PBEsol predicts that CsCN (cesium cyanide) [Cc, no. 9] (under 0.5 GPa) has a theoretical lowest direct band-gap energy E$_{dir}$ of 4.877 eV.
vdW-DF predicts that LaH2Br [R-3m] (+0.75% shear strain between [11-20] and [0001]) has a theoretical lowest direct band-gap energy E$_{dir}$ of 2.906 eV.